{"formula": "Sr2CuO3", "sg": "No. 71", "case": "+2% (010) biaxial strain", "xc": "LDA", "density of states within about 0.2 eV of the Fermi level [states/eV per atom]": 0.120, "energy relative to the unstrained cell [meV/atom]": 7.673, "mean in-plane stress, positive in tension [GPa]": 4.209}
{"formula": "CaPtCuSi2", "sg": "I-4m2", "xc": "optPBE-vdW", "volume [Å³ per atom]": 17.3}
{"formula": "RbKAuBi", "sg": "No. 40", "xc": "r²SCAN", "lattice constant a [Å]": 6.952, "lattice constant b [Å]": 7.899, "lattice constant c [Å]": 11.00, "density [g/cm³]": 5.834, "mean distance to the nearest neighbour [Å]": 3.146}
{"formula": "BaMgAlSn2", "sg": "No. 119", "case": "[001]–[100] shear strain: +1.5%", "xc": "r²SCAN", "mean distance to the nearest neighbour [Å]": 3.022, "shortest distance from Mg to its first shell of neighbours [Å]": 2.866, "longest distance from Mg to its first shell of neighbours [Å]": 2.882}
{"formula": "WPt", "sg": "No. 51", "xc": "PET-OMat-S (machine-learned potential)", "shear modulus (Hill average) [GPa]": 144.1, "Young's modulus (Hill average) [GPa]": 369.5, "Poisson's ratio (Hill average)": 0.282, "longitudinal speed of sound in a polycrystal [km/s]": 4.847, "transverse speed of sound in a polycrystal [km/s]": 2.670, "elastic Debye temperature [K]": 354.8}
{"formula": "Cs2TiF4Cl2", "sg": "No. 12", "xc": "PET-OMat-S (machine-learned potential)", "remark": "doubtful: it relaxed to a cell whose proportions differ from the given one's by over 8%", "volume [Å³ per atom]": 30.3}
{"formula": "SrCaPb2TeSeS2", "sg": "Pm", "xc": "PET-OMat-S (machine-learned potential)", "volume [Å³ per atom]": 29.7}
{"formula": "LiBaTlSb2", "sg": "No. 119", "case": "keeping the LiBaInSb2 lattice", "xc": "GGA-PBEsol", "density of states within about 0.2 eV of the Fermi level [states/eV per atom]": 0.208}
{"formula": "Lu3InS", "sg": "Pm-3m", "xc": "MS-PBEl", "density of states within about 0.2 eV of the Fermi level [states/eV per atom]": 0.452}
{"formula": "HfPdCuSn2", "sg": "No. 119", "xc": "BEEF-vdW", "formation energy [eV per atom]": -0.06}
{"formula": "BaLa3Pd", "sg": "No. 221", "xc": "GGA-PBEsol", "remark": "without LO-TO splitting", "highest zone-center phonon [cm⁻¹]": 142}
{"formula": "Mg2Si", "sg": "No. 225", "xc": "LDA", "remark": "doubtful: the gap is so narrow that the bands may be crossed or inverted", "computed smallest direct gap [eV]": 1.993, "measured": "smallest direct gap 2.17 eV"}